| crystal | space group | case | method | remark | result | measured |
|---|---|---|---|---|---|---|
| CdZn<sub>3</sub>Se<sub>3</sub>Te | R3m, #160 | - | DFT-PBEsol | - | calculated maximum bandgap in the neighbourhood of the Fermi energy 0.762 eV; calculated energy of the lowest unoccupied state relative to the highest occupied state 0.762 eV | - |
| ordered Al<sub>1.5</sub>Ga<sub>0.5</sub>S<sub>3</sub> | Cm, #8 | - | DFT-PBEsol | - | formation energy -0.9 eV per atom | - |
| Cu2CdSnSe2Te2 | Fmm2 | I substituting for Te, 1 in 8 | rev-vdW-DF2 | doubtful: the average over energy may be far from the value at the Fermi level itself, and can even change the other way | electronic DOS in a window of about ±0.4 eV centered on the Fermi energy 0.188 states/eV per atom | - |
| Ru-Rh-Al compound Ru<sub>4</sub>RhAl<sub>5</sub> | P4/m, #83 | (101) facet, 10.8 Å film | N12 | doubtful: it includes the strain energy of another functional's geometry | γ<sub>surf</sub> 2.9 J/m² | - |
| vanadium boride (V<sub>3</sub>B<sub>2</sub>) | Cmcm, #63 | - | DFT-HSE06 | - | calculated energy band gap 0.0 eV | V3B2 (P4/mbm): band gap = 0 eV (metallic, no gap) |
| Mg<sub>2</sub>Zn<sub>4</sub>SSe<sub>5</sub> | P3m1, #156 | Zn-site Al (Al<sub>Zn</sub>) (site 4 of 4), 25% Al | DFT-r2SCAN | - | calculated energy of the lowest unoccupied state relative to the highest occupied state 0.000 eV | - |
| V-Mo compound V<sub>3</sub>Mo | Fm-3m, #225 | - | DFT-PBEsol | - | electronic DOS in a window of about ±0.4 eV centered on the Fermi energy 1.361 states/eV per atom | - |
| MgSc2Ir | P4/mmm | - | TM | - | electronic DOS in a window of about ±0.2 eV centered on the Fermi energy 0.602 states/eV per atom | - |
| yttrium copper oxide (YCuO<sub>2</sub>) | C2/m, #12 | - | DFT-HSE06 | - | atomic volume 15 A^3/atom | - |
| strontium germanide (SrGe<sub>2</sub>) | R-3m, #166 | - | PET-OMAD-S (machine-learned potential) | - | shear modulus (VRH average) 33.87 GPa; polycrystalline Young's modulus (Hill) 81.80 GPa; elastic tensor component C<sub>11</sub> 94.69 GPa; elastic tensor component C<sub>12</sub> 25.44 GPa; elastic tensor component C<sub>13</sub> 25.78 GPa; elastic tensor component C<sub>33</sub> 77.74 GPa | - |
| ordered PtS<sub>0.25</sub>Se<sub>1.75</sub> | P3m1, #156 | Se-site P (P<sub>Se</sub>) (site 1 of 7), 1 in 21 | r2SCAN+rVV10+SOC | - | electronic DOS in a window of about ±0.4 eV centered on the Fermi energy 0.176 states/eV per atom | - |
| YFe<sub>2</sub>GeP | I4mm, #107 | - | DFT-r2SCAN | - | elastic tensor component C<sub>33</sub> 212.8 GPa; elastic tensor component C<sub>44</sub> 105.5 GPa; Poisson's ratio (Hill) 0.226; v<sub>L</sub> (polycrystal) 6.426 km/s; polycrystalline transverse sound velocity 3.825 km/s; Debye temperature (elastic) 514.9 K | - |
| W-Ag compound W<sub>6</sub>Ag | R-3, #148 | (10-10) facet, 10.3 Å film | optB88-vdW | - | electronic DOS in a window of about ±0.2 eV centered on the Fermi energy 0.729 states/eV per atom | - |
| Tl2PtCl4Br2(101) slab | I4/mmm | slab thickness = 11.4 Å | DFT-r2SCAN | - | conduction band minimum below the vacuum level 5.2 eV | - |
| C15 LaRh2 | Fd-3m | Ag substituting for Rh, 1 in 16 | optPBE-vdW | doubtful: it includes the strain energy of another functional's geometry | substitution energy E<sub>sub</sub> 0.8 eV | - |
| strontium lanthanum iron oxide (Sr<sub>3</sub>LaFe<sub>4</sub>O<sub>12</sub>) | Im-3m, #229 | neutral missing Sr atom (V<sub>Sr</sub>), 40-atom cell | mBEEF | doubtful | spin polarization around the Fermi energy -1.88 %; net spin magnetisation per cell 31.11 μB | - |
| molybdenum platinum nitride (MoPt<sub>15</sub>N<sub>32</sub>) | R-3, #148 | - | DFT-PBEsol | doubtful: the moment doesn't fit the electron count, so bands are partly filled on this k-mesh | largest on-site spin moment 1.426 μB | - |
| barium bismuth oxide (Ba<sub>5</sub>Bi<sub>2</sub>O<sub>2</sub>) | C2/m, #12 | (001) facet, 15.5 Å film | r2SCAN+D3(BJ)-ATM | - | ionisation energy 2.7 eV | - |
| Al4B4P2Sb5As | P1 | - | PET-MAD-S 1.6 (machine-learned potential) | - | atomic volume 21 A^3/atom | - |
| Y<sub>6</sub>SiAs<sub>2</sub>Se<sub>3</sub> | C2/m, #12 | neutral missing As atom (V<sub>As</sub>), 36-atom cell, from the pure elements | PET-OMAD-S (machine-learned potential) | - | energy of formation 3.9 eV | - |
| Sm2BiO2 | I4/mmm | - | DFT-PBEsol | - | magnetic moment 2.0 μ_B/atom | - |
| aluminum titanium carbide (Al<sub>4</sub>Ti<sub>3</sub>C<sub>6</sub>) | R-3m, #166 | - | PET-OMat-S (machine-learned potential) | - | formation energy -0.4 eV per atom | - |
| Ta | Im-3m | (001) surface, 8.2 Å film | SCAN+rVV10 | - | electronic DOS in a window of about ±0.2 eV centered on the Fermi energy 0.777 states/eV per atom | - |
| Co-Pt-Ni compound Co<sub>5</sub>Pt<sub>4</sub>Ni<sub>4</sub> | I4/m, #87 | - | PET-OMat-S (machine-learned potential) | - | elastic tensor component C<sub>44</sub> 126.1 GPa; Poisson's ratio (Hill) 0.241; v<sub>L</sub> (polycrystal) 4.476 km/s; polycrystalline transverse sound velocity 2.614 km/s; Debye temperature (elastic) 372.6 K | - |
| Sn3Ge13 | Cm | - | DFT-r2SCAN | - | cell length a 14.34 Å; b-axis length 8.284 Å; c-axis lattice parameter 7.163 Å | - |
| Mn-Cr-Ga compound MnCrGa | Fmm2, #42 | - | WC | doubtful: it includes the strain energy of another functional's geometry | mixing enthalpy with respect to I4/mmm Mn<sub>2</sub>Ga and I4/mmm Cr<sub>2</sub>Ga -26.02 meV per atom | - |
| ordered Sn<sub>0.125</sub>Si<sub>0.875</sub>C | C2, #5 | neutral missing Si atom (V<sub>Si</sub>) (site 4 of 4), 48-atom cell | DFT-PBEsol | - | net spin magnetisation per cell 2 μB; largest on-site spin moment 0.308 μB | - |
| In<sub>4</sub>Al<sub>2</sub>NP<sub>5</sub> | Pm, #6 | P-site Ge (Ge<sub>P</sub>) (site 4 of 5), 1 in 10 | SCAN+rVV10 | doubtful: the moment doesn't fit the electron count, so bands are partly filled on this k-mesh | net spin magnetisation per cell 0.703 μB; largest on-site spin moment 0.169 μB | - |
| YHSe<sub>2</sub> | P2<sub>1</sub>/m, #11 | - | HSE06+D3 | - | atomic volume 25 A^3/atom | - |
| TaWGeSi<sub>3</sub> | P4mm, #99 | neutral W-on-Ta antisite (W<sub>Ta</sub>), 24-atom cell, from the pure elements | TM | doubtful: it includes the strain energy of another functional's geometry | energy of formation 0.4 eV | - |
| NiAs-type TiSe | P6<sub>3</sub>/mmc, #194 | Ti-site Zr (Zr<sub>Ti</sub>), 1 in 18 | DFT-PBEsol | - | substitution energy E<sub>sub</sub> -0.2 eV | - |
| In<sub>6</sub>AsSb<sub>5</sub>(010) | Amm2, #38 | 8.9 Å film | DFT-r2SCAN | - | workfunction 4.4 eV | - |